First-principles data

Bi$_2$MnSnS$_6$ [P2$_1$/c]
functional: r²SCAN+rVV10
max. atomic moment: 4.25 Bohr magnetons
magnetisation μ$_{0M}$: 0.00 T
energy of the lowest non-ferromagnetic order relative to the ferromagnetic state: -15 meV per magnetic atom

BaLa3O3 [R3m]
functional: DFT (r2SCAN)
max. atomic moment: 0.22 Bohr magnetons
magnetisation μ$_{0M}$: 0.10 T
modulus of the electron spin polarization P(E$_F$): 12 %

Ta$_3$V [Pnnm]
functional: DFT (r2SCAN)
remark: the magnetic order is undecided
max. atomic moment: 0.94 Bohr magnetons
magnetisation μ$_{0M}$: 0.00 T
modulus of the electron spin polarization P(E$_F$): 0.00 %
energy of the lowest non-ferromagnetic order relative to the ferromagnetic state: -1 meV per magnetic atom

MnSnS$_2$ [Pmn2$_1$]
functional: r²SCAN+rVV10
max. atomic moment: 4.10 Bohr magnetons
magnetisation μ$_{0M}$: 0.00 T
energy of the lowest non-ferromagnetic order relative to the ferromagnetic state: -218 meV per magnetic atom

HfVZn$_2$ [Pmn2$_1$]
functional: DFT (r2SCAN)
max. atomic moment: 2.39 Bohr magnetons
magnetisation μ$_{0M}$: 0.00 T
modulus of the electron spin polarization P(E$_F$): 0.00 %
energy of the lowest non-ferromagnetic order relative to the ferromagnetic state: -11 meV per magnetic atom

Sc$_3$Ge [I$\bar{4}$]
functional: DFT (r2SCAN)
max. atomic moment: 0.57 Bohr magnetons
magnetisation μ$_{0M}$: 0.35 T
modulus of the electron spin polarization P(E$_F$): 29 %
energy of the lowest non-ferromagnetic order relative to the ferromagnetic state: 15 meV per magnetic atom

monoclinic Rb3Te4U [P2/c]
functional: r²SCAN+rVV10
max. atomic moment: 1.71 Bohr magnetons
magnetisation μ$_{0M}$: 0.00 T
energy of the lowest non-ferromagnetic order relative to the ferromagnetic state: -24 meV per magnetic atom

Ni$_2$Pd$_3$Cu$_2$Au [P$\bar{4}$m2]
functional: DFT (r2SCAN)
max. atomic moment: 0.97 Bohr magnetons
magnetisation μ$_{0M}$: 0.26 T
modulus of the electron spin polarization P(E$_F$): 60 %
energy of the lowest non-ferromagnetic order relative to the ferromagnetic state: 30 meV per magnetic atom